Simulation summary

Formula	Space group	System	Method	Remark	Result
zirconium carbide Zr2C	R-3m, no. 166	-	DFT (LDA)	doubtful: it includes the strain energy of another functional's geometry	formation enthalpy -0.66 eV per atom
Cs2LiAgBrCl3	Pmm2, no. 25	-	DFT-HSE06	-	average distance from Cl to the nearest atom 2.515 Å
tin mercury selenide SnHgSe2	R3m, no. 160	-	GLLB-SC	doubtful	average electron effective mass 0.33 m_0
In2Ga2P3As	P3m1, no. 156	(11-20) face, 8.0 Å thick film	DFT-r2SCAN	-	surface energy 0.55 J m-2
calcium hafnium oxide CaHfO3	R-3, no. 148	(11-20) face, 5.5 Å thick film	HISS	-	ionization potential 7.48 eV
intermetallic Sr2GaAl7	P-4m2, no. 115	Li(Ga), substitution level 1/4	BEEF-vdW	-	N(E) within ~0.4 eV of E_F 0.267 states/eV per atom
BiTaO4	Cm	(010) surface, 7.9 Å film	TM	doubtful: it includes the strain energy of another functional's geometry	surface energy 0.60 J m-2
tantalum vanadium silicide TaVSi	P-62m, no. 189	-	SevenNet-l3i5 (machine-learned potential)	-	cell volume per atom 14.6 Å³ per atom
MoPt5	-	(010) film, about 12 Å thick, with Ir for the outermost Pt	DFT-PBEsol	-	avg. NN distance r_NN 2.628 Å; vertical height h between the lowest and highest atoms 9.466 Å; nearest-neighbor distance between a substituted site and the rest of the film 2.543 Å
titanium nitride Ti6N5	C2/m, no. 12	(1 1 0) face, 8.5 Å thick film	DFT-PBEsol	-	calculated bandgap energy 0.00 eV
intermetallic CoPt2	P-62m, no. 189	Ni(Pt) (12-fold site), substitution level 1/18	DFT-r2SCAN	-	N(E) within ~0.4 eV of E_F 0.830 states/eV per atom; spin polarisation of the electronic states near the Fermi level -61.71 %; total magnetic moment per cell 26.58 μ_B; largest on-site spin moment 2.302 μ_B
intermetallic Mg3Gd	Fm-3m, no. 225	(1 1 0) face, 7.7 Å thick film	DFT-r2SCAN	not the ground state	spin polarisation of the electronic states near the Fermi level -0.54 %; largest on-site spin moment 7.527 μ_B
K2HgTe2	C2/m	(010) surface, 10.6 Å film	DFT-r2SCAN	-	ionization potential 4.84 eV
intermetallic Sc3CoZn2	P4/mmm, no. 123	-	DFT-HSE06	doubtful: it includes the strain energy of another functional's geometry	formation enthalpy -0.43 eV per atom
intermetallic AuCu	Pmma, no. 51	Cd(Au), substitution level 1/16	DFT-PBEsol	-	ΔE_sub 0.03 eV
InGa4P4As	R3m	(11-20) surface, 7.9 Å film	DFT-PBEsol	-	surface energy 0.74 J m-2
intermetallic AgCuSn	F-43m, no. 216	(1 1 0) face, 10.7 Å thick film	DFT-PBEsol	-	surface energy 0.97 J m-2
full-Heusler TiMn2Ge	Fm-3m	(110) surface, 4.1 Å film	DFT-r2SCAN	doubtful	N(E) within ~0.2 eV of E_F 0.522 states/eV per atom; spin polarisation of the electronic states near the Fermi level -15.80 %; largest on-site spin moment 2.770 μ_B
intermetallic WRu3Al2	-	thin film exposing the (110) face, approximately 8 Å thick, {110} in cubic notation, with nickel replacing the outermost aluminum	DFT-HSE06	-	calculated bandgap energy 0.00 eV
intermetallic Nb5Ga3	-	thin film exposing the (101) face, ≈11 Å thick, Nb → Hf substitution at the outermost Nb sites	DFT-HSE06	-	work function 3.79 eV
Sb6SeTe8	C2/m	sheet, 1 layer	HSE06+D3	-	calculated smallest valence-to-conduction band gap at the same k-point 1.192 eV
YPdGa2	Cmcm	Sn substituting for Ga, 1 in 16	DFT-r2SCAN	-	N(E) within ~0.4 eV of E_F 0.358 states/eV per atom
manganese vanadium sulfide Mn2VS4	C2/m, no. 12	-	PET-OMat-S (machine-learned potential)	-	cell volume per atom 15.3 Å³ per atom
intermetallic W8Mo	I4/mmm, no. 139	-	r2SCAN+SOC	doubtful: it includes the strain energy of another functional's geometry	formation enthalpy 0.00 eV per atom
strontium palladium zinc silicide Sr2Pd3ZnSi4	P-4m2, no. 115	As(Si) (site 2 of 3), 25% As-doped	DFT-PBEsol	-	N(E) within ~0.4 eV of E_F 0.423 states/eV per atom
NaSbS2	-	thin film exposing the (001) face, film thickness ~11 Å	optB86b-vdW	-	ionization potential 4.72 eV
intermetallic TaCo3	I4/mmm, no. 139	(1 0 0) face, 9.0 Å thick film	HSE12s	-	net magnetic moment μ 1.23 μ_B/atom
Ag4SiO4	P4_2/n, no. 86	Cr(Si), substitution level 1/4	DFT-HSE06	-	calculated max. energy gap near E_F 1.835 eV; calculated energy gap between occupied and unoccupied states 1.835 eV; total magnetic moment per cell 2 μ_B; largest on-site spin moment 1.638 μ_B
yttrium tungsten oxide YWO4	Cmmm, no. 65	(0 1 0) face, 10.3 Å thick film	DFT-PBEsol	-	N(E) within ~0.2 eV of E_F 0.507 states/eV per atom
CaYSeS	R3m, no. 160	Ca(Y)⁰, 28 atoms per supercell, pure elements as reference	vdW-DF2	doubtful: it includes the strain energy of another functional's geometry	defect formation enthalpy ΔH_f -0.67 eV
K2Al2Se3S	P1, no. 1	-	DFT (LDA)	-	calculated bandgap energy 2.56 eV
Cs2Se2O5	P1, no. 1	Sb(Se) (6-fold site), substitution level 1/6	DFT-HSE06	-	calculated max. energy gap near E_F 2.335 eV; calculated energy gap between occupied and unoccupied states 1.983 eV; total magnetic moment per cell 1 μ_B; largest on-site spin moment 0.293 μ_B